Calculations on Ru3P4 (space group C2/c) with r²SCAN+rVV10 yield a formation energy of -0.45 eV/atom.